Simulation summary

C3 Ta2 Zr1 in Immm, orthorhombic / LDA (remark: doubtful: it includes the strain energy of another functional's geometry) / formation enthalpy -0.77 eV/atom
Co1 Cr1 O3 in R3c, rhombohedral / vdW-DF-cx (remark: not the ground state) / formation enthalpy -1.70 eV/atom
BiIn3O6 in R3 / GGA-PBE / formation enthalpy -1.42 eV/atom
In8Te2Se3S3 in P3m1 / PET-OMat-S+D3(BJ) (machine-learned potential) / formation enthalpy -0.45 eV/atom
manganese sulfide in P63/mmc, hexagonal / GGA-PBEsol / formation enthalpy -0.58 eV/atom [expt.: MnS (amorphous): formation enthalpy -213.8 kJ/mol (298.15 K, precipitated, pink)]
Co5Ni3Ge4 in Pmm2 / SevenNet-l3i5 (machine-learned potential) (remark: doubtful: it relaxed to a cell whose proportions differ from the given one's by over 8%) / formation enthalpy -0.21 eV/atom
In1 K1 S2 in R-3m, rhombohedral / r²SCAN / formation enthalpy -1.13 eV/atom
copper metasilicate in Imm2, orthorhombic / SevenNet-0 (machine-learned potential) / formation enthalpy -1.69 eV/atom
Pd1 Si2 Zr1 in Pmn21, orthorhombic / GGA-PBEsol / formation enthalpy -0.74 eV/atom
Bi1 Cl12 Cs4 Ta1 in R-3m, rhombohedral / WC / formation enthalpy -1.93 eV/atom
Al1 As3 In2 in P3m1, trigonal / PBE+D3 / formation enthalpy -0.31 eV/atom
Al1 Ga1 N3 Y1 in P1, triclinic / GGA-PBEsol / formation enthalpy -1.23 eV/atom